Simulation summary

crystal & space group & system & method & remark & surface energy σ [J m⁻²] & experimental value \\
\hline
α-LiFeO2-type lithium indium oxide & - & (100) face, 4.3 Å film & DFT-PBEsol & - & 0.79 & - \\
WTiO$_{4}$ & Cmmm, orthorhombic & (010) face, 13.7 Å film & DFT-PBEsol & - & 0.85 & - \\
ordered Sn$_{0.5}$Ge$_{0.5}$O$_{2}$ & Cmmm, orthorhombic & (010) face, 6.6 Å film & SevenNet-0 (machine-learned potential) & - & 0.81 & - \\
ZrSiS & P4/nmm & (100) surface, 8.8 Å film & DFT (LDA) & doubtful: it includes the strain energy of another functional's geometry & 2.00 & - \\
CdZn$_{2}$S$_{2}$Se & P3m1, trigonal & (11-20) face, 5.9 Å film & DFT-PBEsol & - & 0.39 & - \\
ordered ZnS$_{0.8}$Se$_{0.2}$ & R3m, rhombohedral & (11-20) face, 7.8 Å film & DFT-PBE & - & 0.36 & - \\
rock salt indium nitride & - & (110) face, 6.6 Å film & PBE+D4 & doubtful: it includes the strain energy of another functional's geometry & 1.79 & - \\
L12 Fe3Pd & Pm-3m & (111) surface, 4.3 Å film & MEAM (force field) & - & 1.97 & - \\
alpha-quartz SiO2 & P3221 & (0001) surface, 5.5 Å film & DFT-PBEsol & - & 2.37 & SiO2 (quartz, P3121): mean surface energy 0.78 J/m² (powder) \\
CoNiGeSi & Pmn2$_{1}$, orthorhombic & (010) face, 10.6 Å film & DFT-PBE & - & 2.04 & - \\
orthorhombic MgGeN2 & Pna21 & (010) surface, 16.6 Å film & DFT-PBEsol & - & 1.81 & - \\
AlB2-type scandium diboride & P6/mmm, hexagonal & (11-20) face, 7.8 Å film & DFT-PBE & doubtful: it includes the strain energy of another functional's geometry & 2.99 & - \\
ZrWC & P3m1 & (11-20) surface, 7.8 Å film & DFT (LDA) & doubtful: it includes the strain energy of another functional's geometry & 3.00 & - \\
Sr$_{2}$CuO$_{4}$ & I4/mmm, tetragonal & (001) face, 6.1 Å film & SevenNet-l3i5 (machine-learned potential) & - & 0.46 & - \\
cuprite copper(I) oxide & - & (111) face, 4.9 Å film & DFT-PBEsol & - & 0.91 & - \\
InGaAlAs$_{3}$ & P3m1, trigonal & (11-20) face, 4.1 Å film & DFT-PBEsol & - & 0.53 & - \\